DFT results

Compound & Method & Remark & Reaction energy (each species adsorbed separately) [eV] \\
\hline
elementary step CCHCHO* + O* → CCHCO* + OH* on Ru(0001) & rev-vdW-DF2 & not checked against measurements & 0.54 \\
reaction MoCp2Cl* + Al(CH3)3Cl* → Mo(CH3)Cp2Cl* + Al(CH3)2Cl* on Mo(110) & r2SCAN+rVV10//rev-vdW-DF2 & this method puts whole depositions too far uphill; a pose with a barely broken bond is lower & -1.08 \\